Computed values

1. LuAlF$_{6}$ in P312: HSE06 theoretical E$_{g}$^dir 10.04 eV
2. LaYbSb in I4/mmm: the free ion's multiplets free-ion μ$_{eff}$ of the f ion at room temperature 0.00 Bohr magnetons
3. Hg$_{3}$IBr$_{5}$ in Cmc2$_{1}$: r2SCAN+rVV10 atomic volume 32.9 Å³ per atom
4. Os$_{4}$RhIr$_{4}$ in I4/mmm: PBE B$_{0}$ 354 GPa